Q: What does rev-vdW-DF2//r2SCAN+rVV10 give for the etch step (*NH)3SiF + HF(g) + NH3(g) → (*NH)2SiF2 + *NH2 + NH3(g) (HF breaking the Si-N back bond, with NH3 as the proton's relay; NH in place of three of the site's O neighbours) on α-cristobalite SiO2(101) with 4.9 single silanols per nm² (1.63 nm² cell) (remark: not checked against measurements; a proton is already shared or passed in the adsorbed state)?
A: The coadsorption energy of the two molecules before reaction (negative = bound) is -1.55 eV.

Q: What does r2SCAN+rVV10 give for an adsorbed 6-atom Bi cluster on hydroxylated monoclinic-phase HfO₂(1̄11) carrying 2.3 terminal and 2.3 bridging OH per nm² (lowest-energy flat-lying configuration)?
A: The d_min(Bi-Bi) in the cluster is 2.90 Å, the d_min(O_surf) is 2.36 Å, the sum of the Bader charges of the cluster atoms is 0.33 e, the Hirshfeld net spin population N↑ − N↓ of the cluster is 0.0 μB and the cluster/support interaction energy with the isolated cluster kept at its adsorbed geometry (positive for attraction) is 2.38 eV.